Q: What does DFT (r2SCAN) give for the (010) surface plane of BiNaO2 (#15)?
A: The r2SCAN E_ads(H2, molecular) is -0.06 eV.

Q: What does DFT (r2SCAN) give for Rh2WZn (#139)?
A: The shear modulus is 92 GPa and the elastic modulus is 246 GPa.

Task: estimate the DFT (r2SCAN) result for AlIn3Mn3Pd9 (#221).
Answer: total magnetic moment per atom 0.28 Bohr magnetons per atom

Q: What does hybrid DFT (HSE06) give for double perovskite CoO6Sr2Te?
A: The ΔHf is -2.06 eV per atom.

Q: What does DFT (r2SCAN) give for ilmenite-type MgMnO3?
A: The volume expansion upon Li insertion is 7.0 %, the average Li intercalation voltage is 1.69 V, the mean lithium binding energy at interstitial sites is 1.69 eV and the energy above competing phases after full Li insertion is 86 meV/atom.

Task: estimate the DFT (r2SCAN) result for Pb2Cu4CdZnSe8 (P-42m).
Answer: crystallographic density Dx 6.22 g cm⁻³, energy relative to the most stable decomposition products 76 meV/atom, cohesive energy of the solid 3.15 eV per atom and total DOS at the Fermi energy 0.25 per eV per atom

Task: estimate the r2SCAN+U+rVV10 result for O8PdSc4 (#65).
Answer: crystallographic density Dx 4.92 g cm⁻³ and energy relative to the most stable decomposition products 527 meV/atom

Q: What does DFT (r2SCAN) give for a dilute Rh solute in Co10GeB3 (Fm-3m)?
A: The enthalpy of dissolution per Rh atom is -0.22 eV, the Rh solution enthalpy at saturation is 0.69 eV and the V(cell with one Rh solute) − V(pristine cell) is 5.4 Å3.

Task: estimate the r2SCAN+rVV10 result for the (151) surface plane of Bi3BrSe2 (#65) (remark: perhaps lowered by a distortion).
Answer: surface energy σ 0.19 J/m^2

Task: estimate the r2SCAN+rVV10 result for a carbon interstitial defect in AsCu3Te4 (#121).
Answer: effective volume of one added carbon atom 0.6 Å3 and C-induced change in net cell magnetic moment (one atom added) 0.00 μB

Task: estimate the r2SCAN+rVV10 result for the (221) surface plane of cerium tetraboride (#127).
Answer: WF 3.50 eV

Task: estimate the HSE06+D3 result for Ag2CdGeTe4 (#82).
Answer: calculated VBM–CBM gap 0.96 eV

Task: estimate the the study of a defect in HSE06 (with r2SCAN's lattice and size correction) result for substitutional nitrogen on the silicon site in 4H-carborundum.
Answer: donor ionisation energy EC − ED calculated with HSE06 1.26 eV, acceptor transition level of the defect above the valence band maximum (HSE06) 2.17 eV and deepest defect level from the nearest band edge (HSE06) 1.26 eV

Q: What does DFT (r2SCAN) give for the (10-13) surface of PrPdSb (P63/mmc)?
A: The surface energy σ is 0.99 J/m^2.

Q: What does DFT (r2SCAN) give for the (11-20) surface of ZrTi2 (P6/mmm)?
A: The surface energy σ is 1.95 J/m^2.

Q: What does DFT (r2SCAN) give for InS3Sc (#36)?
A: The interband spacing to the next-higher band at the electron band edge is 0.21 eV, the smallest energy separation to the next band among states near the valence band maximum is 0.16 eV, the hole effective mass in the lightest direction is 0.44 m0, the effective hole mass mh* along the direction of largest mass is 2.00 m0, the magnitude of the exchange splitting of the valence band edge is 0.00 eV and the energy separation between the highest and second-highest valence bands at the VBM k-point is 0.25 eV.

Task: estimate the r2SCAN+rVV10, against HSE06's band edges result for an oxygen interstitial defect in Ag2CdS2Se2Sn (#5).
Answer: position of the defect's donor level below E_CBM 0.77 eV and deepest defect energy level (above the VBM or below the CBM, whichever is closer) 0.24 eV

Task: estimate the DFT (r2SCAN) result for Li18Ta17ReO36 (Amm2).
Answer: calculated VBM–CBM gap 0.73 eV

Q: What does DFT (r2SCAN) give for K2NpO4 (#139)?
A: The crystallographic density Dx is 5.17 g cm⁻³, the energy relative to the most stable decomposition products is -76 meV/atom and the cohesive energy of the solid is 5.21 eV per atom.

Task: estimate the r2SCAN+rVV10 result for the (111) surface plane of Ga2TiZn (#123).
Answer: surface energy σ 1.47 J/m^2

Q: What does r2SCAN+rVV10 give for Tl2CdBr2Cl2 (I4/mmm)?
A: The mean atomic volume is 30.9 Å^3/atom.

In the lab, LuVO4 (I41/amd) shows a density of 6.23 g/cm³ (zircon type).
Task: estimate the DFT (r2SCAN) result for zircon-type lutetium vanadate.
Answer: crystallographic density Dx 6.29 g cm⁻³, energy relative to the most stable decomposition products -195 meV/atom and cohesive energy of the solid 6.64 eV per atom

Q: What does DFT (r2SCAN) give for Ga2Ta (#65)?
A: The mean atomic volume is 15.9 Å^3/atom.

Task: estimate the learned potential, on a structure that it relaxed and DFT didn't result for the (10-1) surface of Zr5TaC6 (C2/m).
Answer: adsorption energy of OH predicted by a machine-learned interatomic potential on its own optimized structure, with no DFT optimization -0.19 eV